Computed values

With HSE06, we obtain for O-site N near the a-Al2O3/a-InGaZnO4 interface (6.6 Å into the amorphous InGaZnO4 from interface 2, at a site bonded to 2 Ga + 1 In + 1 Zn, Fermi level at the VBM of amorphous InGaZnO4, against N2 molecules and O2 molecules) (remark: one site in one model; includes a wider rearrangement of the stack; not checked against measurements) a formation energy of the -1 charge state of 5.84 eV.

With HSE06, we obtain for O-site N in amorphous In-Ga mixed oxide ([In]:[Ga] = 1:5) (relative to half a molecule each of N2 and O2, electron chemical potential at the CBM, O site with original nearest neighbours Ga at 1.86, 1.89 Å and In at 2.08 Å) (remark: a learned potential made the glass; not checked against measurements, and a related check on crystals missed; one site in one model) an energy required to form the defect in charge state -1 of 3.54 eV.

With RPBE//rev-vdW-DF2, we obtain for Ti(N(CH3)2)2(HCl)N adsorbed on the N/Ti termination of TiN(100) (remark: the same calculation in rev-vdW-DF2 missed its lab check; some starts fell apart, so it may be short-lived) a formation energy (reference states: Ti(s), CH4(g), NH3(g), HCl(g), H2(g)) of 3.66 eV.

Calculations on cyclo[C(CH3)(SiCl)CHCHCHCH] adsorbed on Si-terminated ZrSi2(021) (axes c < a < b) with optB88-vdW//rev-vdW-DF2 (remark: the same calculation in rev-vdW-DF2 missed its lab check) yield a formation energy relative to CH4(g), SiH4(g), HCl(g) and H2(g) of 4.52 eV.

With optB88-vdW//rev-vdW-DF2, we obtain for SiOC(CH3)(CHC(CH3)(O)) adsorbed on the Rh(100) surface (remark: the same calculation in rev-vdW-DF2 missed its lab check) a formation energy relative to CH4(g), H2O(g), SiH4(g) and H2(g) of 1.61 eV.

With HSE06, we obtain for self-trapped holes (a peroxide at charge +2) in amorphous Ga-Zn oxide (Ga:Zn = 1:5) (on atoms within a few Å of an O at the valence-band top, original O–Zn bond lengths 1.90, 1.98, 1.98, 2.01 Å, E_F at the conduction band bottom, relative to the defect-free film) (remark: a learned potential made the glass; not checked against measurements, and a related check on crystals missed; a single hole may be bound too weakly; one site in one model; includes a lasting rearrangement of the glass) an energy required to form the defect in charge state +1 of 2.23 eV.

Calculations on interstitial H near the interfaces of the Hf0.5Zr0.5O2/SiO2 stack on Si(001) (0.7 Å into the amorphous SiO2 from interface 1, the upper (001) face of Si against SiO2, bonded to 2 Si at charge +1, bonded to 1 Si at charge -1, Fermi level at the VBM of Si, against H2 molecules) with HISS (remark: one site in one model; its depth differs with its charge; not checked against measurements) yield a formation energy of the +1 charge state of 0.34 eV.

With RPBE//rev-vdW-DF2, we obtain for SiH2CH3 adsorbed on Si-terminated Mo3Si(110) precovered with 3.0 CO per nm² (1.35 nm² cell) (remark: the same calculation in rev-vdW-DF2 missed its lab check on clean surfaces) a formation energy referenced to gas-phase CH4, SiH4 and H2 of -0.45 eV and a coverage-induced change in adsorption energy from the clean surface (positive if weaker) of -0.04 eV.

Calculations on Si-terminated NiSi2(111) with 7.8 Si per nm² preadsorbed plus adsorbed atomic Ni (surface cell area 1.15 nm²) with optB88-vdW//rev-vdW-DF2 (remark: the same calculation in rev-vdW-DF2 missed its lab check on clean surfaces) yield a formation energy relative to Ni(s) of -0.27 eV and a coverage-induced change in adsorption energy from the clean surface (positive if weaker) of -0.04 eV.

Calculations on adsorbed Ti(CH3C(CH3)O) on Ti5Si3(0001) with mixed Si/Ti termination with rev-vdW-DF2 (remark: this method missed its lab check) yield an E_f (vs. Ti(s), CH4(g), H2O(g), H2(g)) of 0.08 eV.

With r²SCAN+rVV10//rev-vdW-DF2, we obtain for Rh(PF3)/RhSi(011) (MnP-type, b < a < c setting, Si-terminated) with 12.6 Si/nm² preadsorbed (surface cell area 1.58 nm²) (remark: the same calculation in rev-vdW-DF2 missed its lab check on clean surfaces; the search may have missed a lower arrangement of the layer) an E_f (vs. Rh(s), HF(g), PH3(g), H2(g)) of -4.31 eV and a coverage-induced change in adsorption energy from the clean surface (positive if weaker) of -1.47 eV.

Calculations on atomic Co adsorbed on Al/Co-terminated CoAl(110) precovered with 6.6 Cl per nm² (surface cell area 0.91 nm²) with RPBE//rev-vdW-DF2 (remark: the same calculation in rev-vdW-DF2 missed its lab check on clean surfaces; may include the slab's own magnetism) yield a formation energy relative to Co(s) of 0.74 eV.